First-principles data

When an atomically thin sheet of C (carbon) (in-plane strain: -1.6%, biaxial) is calculated with DFT-r2SCAN (remark: doubtful), the work function is 4.13 eV.
When tetragonal TiTaAl₆ (space group P4/mmm, #123) (+1% equibiaxial strain in (001), other strain components zero) is calculated with DFT-PBE, the mean distance to the nearest neighbour is 2.749 Å, the shortest distance from Al to its first shell of neighbours is 2.749 Å and the longest distance from Al to its first shell of neighbours is 2.909 Å.